First-principles data

| Formula | Symmetry | Functional | Result |
|---|---|---|---|
| RbEuBi | P4/nmm, No. 129 | r2SCAN+rVV10 | average Bader charge of Rb 0.72 e; average Bader charge of Eu 1.17 e; average Bader charge of Bi -1.90 e |
| Ag6AuSn | P-6m2 | DFT-r2SCAN | volume 18 A^3/atom |